amorphous indium gallium zinc oxide with an atomic ratio of In:Ga:Zn = 1:2:1, O atom (bonded to 3 Ga and 1 Zn; 3.00 Å from the defect) at an O vacancy holding one H (charge +1; as H on metal; the missing O was bonded to 1 In and 2 Ga; nearest metals Ga at 1.8 Å, In at 2.3 Å, Zn at 2.8 Å, Zn at 2.8 Å and Zn at 3.1 Å) | r2SCAN meta-GGA (remark: not checked against measurements; a learned potential made the glass; without the cell's charged background, about 0.2 eV higher per unit of positive charge; with the core hole its sign may differ) | O 1s binding energy shift in the initial-state approximation, relative to the O mean in the pristine film: 0.05 eV | initial-state O 1s core-level binding energy shift relative to the same atom in the defect-free structure: -0.19 eV
non-crystalline Ga-Zn oxide of metal composition Ga:Zn = 5:1, O atom (of a hydroxyl; neighbours Ga at 1.90 Å (which has 3 O), Ga at 1.97 Å (5 O); H at 0.968 Å; 0.97 Å from the defect) at interstitial H (charge -1; as a hydroxyl; nearest metals Ga at 2.4 Å, Ga at 2.5 Å, Zn at 2.8 Å, Ga at 2.9 Å and Ga at 3.0 Å) | r2SCAN meta-GGA (remark: not checked against measurements; a learned potential made the glass; metals trap two of the electrons; includes a lasting rearrangement of the glass; without the cell's charged background, about 0.2 eV higher per unit of positive charge; with the core hole its sign may differ) | O 1s binding energy shift in the initial-state approximation, relative to the O mean in the pristine film: 0.32 eV | initial-state O 1s core-level binding energy shift relative to the same atom in the defect-free structure: 0.28 eV
amorphous indium gallium zinc oxide with an atomic ratio of In:Ga:Zn = 2:1:2, O atom (bonded to 2 In and 2 Zn; to 2 In and 1 Zn without the defect; 3.46 Å from the defect) at an O vacancy (charge +2; the missing O was bonded to 1 In, 1 Ga and 1 Zn; nearest metals Ga at 1.9 Å, Zn at 2.0 Å, In at 2.6 Å, Ga at 3.3 Å and Ga at 3.3 Å) | r2SCAN meta-GGA (remark: not checked against measurements; a learned potential made the glass; includes a lasting rearrangement of the glass; without the cell's charged background, about 0.2 eV higher per unit of positive charge; with the core hole its sign may differ) | O 1s binding energy shift in the initial-state approximation, relative to the O mean in the pristine film: -0.25 eV | initial-state O 1s core-level binding energy shift relative to the same atom in the defect-free structure: 0.39 eV
amorphous indium gallium zinc oxide with an atomic ratio of In:Ga:Zn = 3:2:1, O atom (bonded to 1 In, 1 Ga and 1 Zn; 3.46 Å from the defect) at interstitial H (charge -1; as H on metal; nearest metals Ga at 1.5 Å, In at 2.3 Å, Ga at 3.4 Å, Ga at 3.7 Å and Zn at 3.8 Å) | r2SCAN meta-GGA (remark: not checked against measurements; a learned potential made the glass; usually not the lowest form at this charge; includes a lasting rearrangement of the glass; without the cell's charged background, about 0.2 eV higher per unit of positive charge; with the core hole its sign may differ) | O 1s binding energy shift in the initial-state approximation, relative to the O mean in the pristine film: -0.31 eV | initial-state O 1s core-level binding energy shift relative to the same atom in the defect-free structure: -0.20 eV
amorphous indium gallium zinc oxide with an atomic ratio of In:Ga:Zn = 1:1:4, O atom (bonded to 2 In and 1 Ga; 3.08 Å from the defect) at an O vacancy (charge +2; the missing O was bonded to 1 In and 3 Zn; nearest metals Zn at 1.8 Å, Zn at 2.0 Å, Zn at 2.2 Å, In at 2.4 Å and Ga at 3.5 Å) | r2SCAN meta-GGA (remark: not checked against measurements; a learned potential made the glass; without the cell's charged background, about 0.2 eV higher per unit of positive charge; with the core hole its sign may differ) | O 1s binding energy shift in the initial-state approximation, relative to the O mean in the pristine film: -0.42 eV | initial-state O 1s core-level binding energy shift relative to the same atom in the defect-free structure: -0.01 eV
non-crystalline In-Zn oxide of metal composition In:Zn = 1:1, O atom (bonded to 4 In; 2.53 Å from the defect) at an O vacancy holding two H (charge 0; as two H on metals; the missing O was bonded to 2 In and 2 Zn; nearest metals Zn at 2.0 Å, In at 2.1 Å, Zn at 2.5 Å, In at 2.7 Å and In at 3.4 Å) | r2SCAN meta-GGA (remark: not checked against measurements; a learned potential made the glass; the structure isn't a minimum in HSE06; with the core hole its sign may differ) | O 1s binding energy shift in the initial-state approximation, relative to the O mean in the pristine film: 0.23 eV | initial-state O 1s core-level binding energy shift relative to the same atom in the defect-free structure: -0.09 eV
non-crystalline Ga-Zn oxide of metal composition Ga:Zn = 2:1, O atom (bonded to 2 Ga and 1 Zn; 3.83 Å from the defect) at interstitial H (charge -1; as a hydroxyl; nearest metals Ga at 2.4 Å, Ga at 2.6 Å, Ga at 2.9 Å, Zn at 3.0 Å and Ga at 3.1 Å) | r2SCAN meta-GGA (remark: not checked against measurements; a learned potential made the glass; metals trap two of the electrons; without the cell's charged background, about 0.2 eV higher per unit of positive charge; with the core hole its sign may differ) | O 1s binding energy shift in the initial-state approximation, relative to the O mean in the pristine film: 0.56 eV | initial-state O 1s core-level binding energy shift relative to the same atom in the defect-free structure: 0.04 eV
amorphous In-Ga-Zn oxide (In:Ga:Zn = 4:1:1), O atom (bonded to 3 In and 1 Ga; 3.97 Å from the defect) at an O vacancy (charge +2; the missing O was bonded to 4 In; nearest metals In at 2.0 Å, In at 2.3 Å, In at 2.5 Å, In at 2.6 Å and In at 3.1 Å) | r2SCAN meta-GGA (remark: not checked against measurements; a learned potential made the glass; includes a lasting rearrangement of the glass; without the cell's charged background, about 0.2 eV higher per unit of positive charge; with the core hole its sign may differ) | O 1s binding energy shift in the initial-state approximation, relative to the O mean in the pristine film: 0.49 eV | initial-state O 1s core-level binding energy shift relative to the same atom in the defect-free structure: 0.48 eV
non-crystalline Ga-Zn oxide of metal composition Ga:Zn = 1:1, O atom (bonded to 1 Ga and 3 Zn; 3.31 Å from the defect) at interstitial H (charge -1; as a hydroxyl; nearest metals Zn at 2.2 Å, Ga at 2.5 Å, Zn at 2.5 Å, Zn at 2.7 Å and Ga at 3.0 Å) | r2SCAN meta-GGA (remark: not checked against measurements; a learned potential made the glass; metals trap two of the electrons; without the cell's charged background, about 0.2 eV higher per unit of positive charge; with the core hole its sign may differ) | O 1s binding energy shift in the initial-state approximation, relative to the O mean in the pristine film: 0.55 eV | initial-state O 1s core-level binding energy shift relative to the same atom in the defect-free structure: 0.17 eV
non-crystalline In-Zn oxide of metal composition In:Zn = 2:1, O atom (neighbours Zn at 2.01 Å (which has 4 O), In at 2.03 Å (4 O), In at 2.17 Å (6 O), In at 2.23 Å (6 O); 3.92 Å from the defect) at an O vacancy (charge +2; the missing O was bonded to 3 In and 1 Zn; nearest metals In at 2.3 Å, Zn at 2.4 Å, In at 2.7 Å, In at 2.8 Å and In at 3.0 Å) | r2SCAN meta-GGA (remark: not checked against measurements; a learned potential made the glass; includes a lasting rearrangement of the glass; without the cell's charged background, about 0.2 eV higher per unit of positive charge; with the core hole its sign may differ) | O 1s binding energy shift in the initial-state approximation, relative to the O mean in the pristine film: 0.63 eV | initial-state O 1s core-level binding energy shift relative to the same atom in the defect-free structure: 1.15 eV
non-crystalline In-Ga oxide of metal composition In:Ga = 1:2, O atom (bonded to 1 In and 2 Ga; 3.04 Å from the defect) at an O vacancy (charge +2; the missing O was bonded to 1 In and 2 Ga; nearest metals Ga at 2.1 Å, Ga at 2.4 Å, Ga at 2.8 Å, In at 3.2 Å and Ga at 3.4 Å) | r2SCAN meta-GGA (remark: not checked against measurements; a learned potential made the glass; includes a lasting rearrangement of the glass; without the cell's charged background, about 0.2 eV higher per unit of positive charge; with the core hole its sign may differ) | O 1s binding energy shift in the initial-state approximation, relative to the O mean in the pristine film: 0.19 eV | initial-state O 1s core-level binding energy shift relative to the same atom in the defect-free structure: -0.02 eV
amorphous indium gallium zinc oxide with an atomic ratio of In:Ga:Zn = 3:1:1, O atom (bonded to 3 In; to 4 In without the defect; 2.21 Å from the defect) at an O vacancy (charge +2; the missing O was bonded to 1 In, 1 Ga and 1 Zn; nearest metals In at 2.1 Å, Ga at 2.1 Å, Zn at 2.4 Å, In at 3.2 Å and Ga at 3.3 Å) | r2SCAN meta-GGA (remark: not checked against measurements; a learned potential made the glass; without the cell's charged background, about 0.2 eV higher per unit of positive charge; with the core hole its sign may differ) | O 1s binding energy shift in the initial-state approximation, relative to the O mean in the pristine film: 0.05 eV | initial-state O 1s core-level binding energy shift relative to the same atom in the defect-free structure: 0.04 eV
non-crystalline In-Ga oxide of metal composition In:Ga = 2:1, O atom (bonded to 1 In and 2 Ga; 3.24 Å from the defect) at an O vacancy (charge 0; the missing O was bonded to 1 In and 2 Ga; nearest metals In at 1.8 Å, Ga at 1.8 Å, Ga at 2.7 Å, Ga at 3.0 Å and In at 3.6 Å) | r2SCAN meta-GGA (remark: not checked against measurements; a learned potential made the glass; the structure isn't a minimum in HSE06; it may ionize in a larger cell; with the core hole its sign may differ) | O 1s binding energy shift in the initial-state approximation, relative to the O mean in the pristine film: -0.94 eV | initial-state O 1s core-level binding energy shift relative to the same atom in the defect-free structure: -0.38 eV
non-crystalline In2O3, O atom (bonded to 4 In; 3.16 Å from the defect) at interstitial H (charge -1; as H on metal; nearest metals In at 1.9 Å, In at 2.7 Å, In at 2.9 Å, In at 3.1 Å and In at 3.2 Å) | r2SCAN meta-GGA (remark: not checked against measurements; a learned potential made the glass; usually not the lowest form at this charge; without the cell's charged background, about 0.2 eV higher per unit of positive charge; with the core hole its sign may differ) | O 1s binding energy shift in the initial-state approximation, relative to the O mean in the pristine film: 0.01 eV | initial-state O 1s core-level binding energy shift relative to the same atom in the defect-free structure: -0.06 eV
amorphous indium gallium zinc oxide with an atomic ratio of In:Ga:Zn = 2:3:1, O atom (bonded to 2 In and 1 Ga; 2.79 Å from the defect) at an O vacancy (charge 0; the missing O was bonded to 2 Ga and 1 Zn; nearest metals Ga at 1.5 Å, Zn at 1.8 Å, In at 2.5 Å, Ga at 3.0 Å and Zn at 3.2 Å) | r2SCAN meta-GGA (remark: not checked against measurements; a learned potential made the glass; with the core hole its sign may differ) | O 1s binding energy shift in the initial-state approximation, relative to the O mean in the pristine film: 0.03 eV | initial-state O 1s core-level binding energy shift relative to the same atom in the defect-free structure: -0.26 eV
non-crystalline In-Zn oxide of metal composition In:Zn = 1:5, O atom (bonded to 4 Zn; 3.59 Å from the defect) at interstitial H (charge +1; as a hydroxyl; nearest metals Zn at 2.4 Å, Zn at 2.4 Å, Zn at 2.5 Å, Zn at 2.6 Å and Zn at 2.7 Å) | r2SCAN meta-GGA (remark: not checked against measurements; a learned potential made the glass; includes a lasting rearrangement of the glass; without the cell's charged background, about 0.2 eV higher per unit of positive charge; with the core hole its sign may differ) | O 1s binding energy shift in the initial-state approximation, relative to the O mean in the pristine film: -0.06 eV | initial-state O 1s core-level binding energy shift relative to the same atom in the defect-free structure: -0.06 eV
non-crystalline Ga-Zn oxide of metal composition Ga:Zn = 1:5, O atom (bonded to 4 Zn; 3.09 Å from the defect) at interstitial H (charge +1; as a hydroxyl; nearest metals Zn at 2.4 Å, Zn at 2.5 Å, Zn at 2.5 Å, Zn at 2.6 Å and Zn at 2.6 Å) | r2SCAN meta-GGA (remark: not checked against measurements; a learned potential made the glass; without the cell's charged background, about 0.2 eV higher per unit of positive charge; with the core hole its sign may differ) | O 1s binding energy shift in the initial-state approximation, relative to the O mean in the pristine film: -0.36 eV | initial-state O 1s core-level binding energy shift relative to the same atom in the defect-free structure: 0.08 eV
non-crystalline In-Ga oxide of metal composition In:Ga = 3:1, O atom (of a hydroxyl; neighbours In at 2.15 Å (which has 5 O), In at 2.34 Å (6 O), In at 2.37 Å (6 O); H at 0.975 Å; 0.98 Å from the defect) at interstitial H (charge -1; as a hydroxyl; nearest metals In at 2.5 Å, In at 2.5 Å, In at 2.8 Å, In at 3.0 Å and In at 3.3 Å) | r2SCAN meta-GGA (remark: not checked against measurements; a learned potential made the glass; it may ionize in a larger cell; metals trap two of the electrons, and in HSE06 such forms are almost never as stable as charge +1; includes a lasting rearrangement of the glass; without the cell's charged background, about 0.2 eV higher per unit of positive charge; with the core hole its sign may differ) | O 1s binding energy shift in the initial-state approximation, relative to the O mean in the pristine film: 0.89 eV | initial-state O 1s core-level binding energy shift relative to the same atom in the defect-free structure: 0.88 eV
amorphous indium gallium zinc oxide with an atomic ratio of In:Ga:Zn = 2:1:3, O atom (neighbours Zn at 1.83 Å (which has 3 O), Zn at 1.96 Å (4 O), Zn at 2.02 Å (4 O), In at 2.40 Å (6 O); 2.82 Å from the defect) at an O vacancy (charge +2; the missing O was bonded to 1 Ga and 3 Zn; nearest metals Zn at 2.2 Å, Ga at 2.2 Å, Zn at 2.2 Å, Zn at 2.6 Å and Ga at 3.2 Å) | r2SCAN meta-GGA (remark: not checked against measurements; a learned potential made the glass; includes a lasting rearrangement of the glass; without the cell's charged background, about 0.2 eV higher per unit of positive charge; with the core hole its sign may differ) | O 1s binding energy shift in the initial-state approximation, relative to the O mean in the pristine film: 0.80 eV | initial-state O 1s core-level binding energy shift relative to the same atom in the defect-free structure: 0.97 eV
amorphous indium gallium zinc oxide with an atomic ratio of In:Ga:Zn = 3:1:2, O atom (bonded to 3 In and 1 Zn; 3.67 Å from the defect) at interstitial H (charge +1; as a hydroxyl; nearest metals In at 2.4 Å, In at 2.4 Å, Ga at 2.4 Å, Zn at 2.6 Å and Zn at 3.2 Å) | r2SCAN meta-GGA (remark: not checked against measurements; a learned potential made the glass; without the cell's charged background, about 0.2 eV higher per unit of positive charge; with the core hole its sign may differ) | O 1s binding energy shift in the initial-state approximation, relative to the O mean in the pristine film: -0.10 eV | initial-state O 1s core-level binding energy shift relative to the same atom in the defect-free structure: 0.10 eV
non-crystalline Ga2O3, O atom (bonded to 3 Ga; 2.32 Å from the defect) at an O vacancy holding one H (charge -1; as H on metal; the missing O was bonded to 3 Ga; nearest metals Ga at 1.7 Å, Ga at 1.7 Å, Ga at 2.0 Å, Ga at 3.3 Å and Ga at 3.3 Å) | r2SCAN meta-GGA (remark: not checked against measurements; a learned potential made the glass; metals trap two of the electrons; without the cell's charged background, about 0.2 eV higher per unit of positive charge; with the core hole its sign may differ) | O 1s binding energy shift in the initial-state approximation, relative to the O mean in the pristine film: -0.51 eV | initial-state O 1s core-level binding energy shift relative to the same atom in the defect-free structure: -0.32 eV
non-crystalline In-Zn oxide of metal composition In:Zn = 5:1, O atom (bonded to 3 In; 3.53 Å from the defect) at interstitial H (charge +1; as a hydroxyl; nearest metals Zn at 2.5 Å, In at 2.6 Å, In at 2.7 Å, In at 2.9 Å and In at 3.1 Å) | r2SCAN meta-GGA (remark: not checked against measurements; a learned potential made the glass; without the cell's charged background, about 0.2 eV higher per unit of positive charge; with the core hole its sign may differ) | O 1s binding energy shift in the initial-state approximation, relative to the O mean in the pristine film: 0.17 eV | initial-state O 1s core-level binding energy shift relative to the same atom in the defect-free structure: -0.04 eV
amorphous indium gallium zinc oxide with an atomic ratio of In:Ga:Zn = 5:1:3, O atom (bonded to 2 In and 2 Zn; 3.69 Å from the defect) at an O vacancy (charge 0; the missing O was bonded to 2 In and 2 Zn; nearest metals Zn at 1.6 Å, Zn at 1.7 Å, In at 2.0 Å, In at 2.3 Å and Ga at 3.3 Å) | r2SCAN meta-GGA (remark: not checked against measurements; a learned potential made the glass; the structure isn't a minimum in HSE06; with the core hole its sign may differ) | O 1s binding energy shift in the initial-state approximation, relative to the O mean in the pristine film: 0.30 eV | initial-state O 1s core-level binding energy shift relative to the same atom in the defect-free structure: 0.08 eV
non-crystalline In-Ga oxide of metal composition In:Ga = 1:1, O atom (bonded to 3 In and 1 Ga; 2.98 Å from the defect) at interstitial H (charge -1; as H on metal; nearest metals Ga at 1.7 Å, In at 1.8 Å, Ga at 2.7 Å, In at 3.1 Å and Ga at 3.3 Å) | r2SCAN meta-GGA (remark: not checked against measurements; a learned potential made the glass; usually not the lowest form at this charge; includes a lasting rearrangement of the glass; without the cell's charged background, about 0.2 eV higher per unit of positive charge; with the core hole its sign may differ) | O 1s binding energy shift in the initial-state approximation, relative to the O mean in the pristine film: -0.21 eV | initial-state O 1s core-level binding energy shift relative to the same atom in the defect-free structure: 0.00 eV
non-crystalline In-Zn oxide of metal composition In:Zn = 1:2, O atom (bonded to 1 In and 3 Zn; 3.16 Å from the defect) at interstitial H (charge +1; as a hydroxyl; nearest metals Zn at 2.3 Å, In at 2.5 Å, In at 2.6 Å, In at 2.8 Å and In at 2.9 Å) | r2SCAN meta-GGA (remark: not checked against measurements; a learned potential made the glass; without the cell's charged background, about 0.2 eV higher per unit of positive charge; with the core hole its sign may differ) | O 1s binding energy shift in the initial-state approximation, relative to the O mean in the pristine film: 0.20 eV | initial-state O 1s core-level binding energy shift relative to the same atom in the defect-free structure: 0.17 eV
amorphous In-Ga-Zn oxide (In:Ga:Zn = 1:3:6), O atom (bonded to 4 Zn; 2.51 Å from the defect) at interstitial H (charge +1; as a hydroxyl; nearest metals Ga at 2.2 Å, Zn at 2.3 Å, Zn at 2.3 Å, Zn at 2.7 Å and Zn at 2.8 Å) | r2SCAN meta-GGA (remark: not checked against measurements; a learned potential made the glass; includes a lasting rearrangement of the glass; without the cell's charged background, about 0.2 eV higher per unit of positive charge; with the core hole its sign may differ) | O 1s binding energy shift in the initial-state approximation, relative to the O mean in the pristine film: -0.04 eV | initial-state O 1s core-level binding energy shift relative to the same atom in the defect-free structure: 0.05 eV
amorphous InGaZnO4 of low density (5.24 g/cm³), O atom (bonded to 1 In, 1 Ga and 2 Zn; 3.11 Å from the defect) at an O vacancy holding one H (charge -1; as H on metal; the missing O was bonded to 2 In and 1 Zn; nearest metals In at 1.5 Å, In at 1.8 Å, Zn at 2.1 Å, Ga at 3.3 Å and Zn at 3.5 Å) | r2SCAN meta-GGA (remark: not checked against measurements; a learned potential made the glass; it may ionize in a larger cell; metals trap two of the electrons, and in HSE06 such forms are almost never as stable as charge +1; without the cell's charged background, about 0.2 eV higher per unit of positive charge; with the core hole its sign may differ) | O 1s binding energy shift in the initial-state approximation, relative to the O mean in the pristine film: -0.08 eV | initial-state O 1s core-level binding energy shift relative to the same atom in the defect-free structure: 0.19 eV
amorphous In-Ga oxide (In:Ga = 1:5), O atom (bonded to 2 Ga; 2.84 Å from the defect) at an O vacancy holding two H (charge 0; as two H on metals; the missing O was bonded to 1 In and 2 Ga; nearest metals Ga at 1.6 Å, Ga at 2.1 Å, In at 2.4 Å, Ga at 3.2 Å and Ga at 3.6 Å) | r2SCAN meta-GGA (remark: not checked against measurements; a learned potential made the glass; with the core hole its sign may differ) | O 1s binding energy shift in the initial-state approximation, relative to the O mean in the pristine film: -1.30 eV | initial-state O 1s core-level binding energy shift relative to the same atom in the defect-free structure: -0.01 eV